crystal & system & method & remark & result \\
\hline
m-HfO₂ & Ta_Hf–N_O pair, charge -1, spin 1/2, on the O site with 4 Hf at a mean 2.20 Å, about C1 symmetry, nucleus: Ta with 6 O at 2.05 to 2.24 Å and 1 N at 2.12 Å, part of the defect and with the most spin & HSE06 & - & site spin magnetisation (Voronoi-cell integration) 0.655 electrons; integrated s spin density inside the atomic PAW sphere 0.075 electrons; p contribution to the site's PAW-sphere spin magnetisation 0.001 electrons; integrated d spin density inside the atomic PAW sphere 0.645 electrons; f-orbital spin population in the atom's PAW sphere 0.001 electrons \\
amorphous Ga-Zn oxide (Ga:Zn = 5:1) & Ga atom (bonded to 5 O; 3.40 Å from the defect) at an O vacancy holding two H (charge 0; as two H on metals; the missing O was bonded to 3 Ga; nearest metals Ga at 1.9 Å, Ga at 2.1 Å, Ga at 2.6 Å, Ga at 3.0 Å and Ga at 3.4 Å) & HSE06 on r²SCAN geometries & such values missed their lab check; a learned potential made the glass & NQCC C_Q for Ga-71 -11.7 MHz \\
a-InGaZnO₄ & O atom (bonded to 3 In and 1 Zn; 2.83 Å from the defect) at an O vacancy holding one H (charge -1; as H on metal; the missing O was bonded to 2 In and 2 Zn; nearest metals Zn at 1.8 Å, Zn at 2.0 Å, In at 2.1 Å, In at 2.6 Å and Zn at 3.8 Å) & LAK on r²SCAN geometries & such values missed their lab check; a learned potential made the glass; it may ionize in a larger cell; metals trap two of the electrons, and in HSE06 such forms are almost never as stable as charge +1; the sign means little, as η is near 1 & ¹⁷O quadrupole coupling C_Q (eQV_zz/h) 2.04 MHz \\
NH₂/NH-terminated β-Si₃N₄(10-10) (4.5 NH₂/nm², 4.5 NH/nm²) & etch step (*N)SiF3 + H2O(g) → *NH + SiF3(OH)(g) (H2O breaking the last Si-N back bond; once the site has reacted with 2 HF; the site also has a dative bond to *NH2), computational cell spanning 1.32 nm² in the surface plane & HSE06-D3(BJ)//r²SCAN+rVV10 with a CCSD(T) cluster correction & not checked against measurements; the by-product is still bonded & final-state energy relative to the separated reactants (products still adsorbed) -1.08 eV; desorption energy E_des of the volatile product 1.00 eV \\
oxygen-vacancy–nitrogen complex near the interface of an amorphous HfO₂ film on amorphous In₃GaZn₂O₈ & 0.0 Å into the a-HfO₂ from interface 2 & HSE06 & one site in one model; includes a wider rearrangement of the stack; a lower structure may be missing; a nearby site is lower; a lower state of another sort isn't counted; not checked against measurements & N binding energy with E_F at the valence band edge of a-In₃GaZn₂O₈ (free-atom reference, positive = bound) 5.50 eV \\
p(2×2)-O/Ir(111) (0.25 ML, fcc hollow) & C atom (bonded to 3 H and C; one of 2 alike) of intact adsorbed SiH3(NEt2), surface concentration Γ = 0.98 nm⁻² & PBEsol ΔSCF on r²SCAN+rVV10 geometries & its lab check passed, but had no case like this; at best metastable, as a reacted form is lower & C 1s core-level binding energy (CLBE, Fermi-level reference, aligned to one measured peak) 284.13 eV \\
AlH(CH₃)I* → Al(CH₃)I* + H* step on the (001) face of Al/Cu-terminated η2-CuAl, indexed with b < c < a & - & r²SCAN+rVV10//rev-vdW-DF2 & this method puts whole depositions too far uphill & energy of reaction with all species adsorbed separately 0.49 eV \\
abstraction reaction Ti(CH₃)Cl₃ + H → Ti(CH₂)Cl₃ + H₂ in the gas phase & - & transition-state theory with Eckart tunneling on ωB97M-V//ωB97X-D3(BJ) & not checked against measurements & log₁₀ reaction probability per collision (100 °C, high-pressure limit) -6.0; log₁₀ reaction probability per collision (200 °C, high-pressure limit) -5.2; log₁₀ reaction probability per collision (300 °C, high-pressure limit) -4.7; log₁₀ reaction probability per collision (400 °C, high-pressure limit) -4.3 \\